DFT results

a Ga dangling bond (backed by three N) with added F near the interface of Al2SiO5 on GaN(0001), 0.8 Å into the GaN from interface 1, the Ga face, (0001), of GaN against Al2SiO5
functional: DFT-HSE06
remark: one site in one model; the site was built around H, so may be tight; a lower structure may be missing; the passivant also bonds to other atoms; not checked against measurements
E$_{B}$ for F relative to F_i 5.1 Å into GaN (E$_{F}$ at GaN VBM, E$_{B}$ > 0 bound): 3.65 eV